Calculated properties

tetragonal iron digermanide [I4/mcm], Ru incorporated on the Fe sublattice (RuFe), 1 in 8 / HISS / D(E) averaged from about 0.4 eV below to about 0.4 eV above E_F 0.200 states/eV per atom / spin polarization near the Fermi level 38.54 % / total spin moment m_s of the cell 16.65 μ_B / maximum spin magnetic moment on a single atom 3.031 μ_B
orthorhombic copper germanium selenide / GGA-PBEsol / D(E) averaged from about 0.4 eV below to about 0.4 eV above E_F 0.198 states/eV per atom
GaMo2C MAX phase [P63/mmc] / vdW-DF2 / D(E) averaged from about 0.4 eV below to about 0.4 eV above E_F 0.685 states/eV per atom
orthorhombic In3Fe2Sr [Cmcm], Cu incorporated on the Fe sublattice (CuFe), 1 in 8 / r2SCAN+rVV10 (remark: not the ground state) / D(E) averaged from about 0.4 eV below to about 0.4 eV above E_F 0.518 states/eV per atom / spin polarization near the Fermi level -38.92 % / total spin moment m_s of the cell 18.8 μ_B / maximum spin magnetic moment on a single atom 2.951 μ_B
tetragonal Rh2CaGe2 [P4/nmm], neutral Rh-site vacancy (VRh) (5-fold site), 30-atom cell / vdW-DF2 / D(E) averaged from about 0.4 eV below to about 0.4 eV above E_F 0.458 states/eV per atom
tetragonal AgAu2 [I41/amd], neutral Ag self-interstitial (Ag_i), 24-atom cell / SOGGA / D(E) averaged from about 0.4 eV below to about 0.4 eV above E_F 0.289 states/eV per atom
hexagonal Zr2Se [P63/mmc], S incorporated on the Se sublattice (SSe), 1 in 8 / MS-B86bl / D(E) averaged from about 0.4 eV below to about 0.4 eV above E_F 0.579 states/eV per atom
triclinic Nb5S2 [P-1], neutral Nb-site vacancy (VNb) (4-fold site), 28-atom cell / GGA-PBEsol / D(E) averaged from about 0.4 eV below to about 0.4 eV above E_F 0.729 states/eV per atom
face-centered cubic nickel, Cr at a substitutional site (CrNi), 1 in 27 / OFR2 / D(E) averaged from about 0.4 eV below to about 0.4 eV above E_F 1.403 states/eV per atom / spin polarization near the Fermi level -49.87 % / maximum spin magnetic moment on a single atom 2.036 μ_B
ZrPdAs [P31m] / r2SCAN+D3(BJ)-ATM / D(E) averaged from about 0.4 eV below to about 0.4 eV above E_F 0.573 states/eV per atom
A15 trivanadium silicide, Pb incorporated on the Si sublattice (Pb_Si), 12.5% Pb / HSEsol / D(E) averaged from about 0.4 eV below to about 0.4 eV above E_F 0.689 states/eV per atom
triclinic ordered Ge2.5Si2.5C [P1] / DFT-LDA / D(E) averaged from about 0.4 eV below to about 0.4 eV above E_F 0.135 states/eV per atom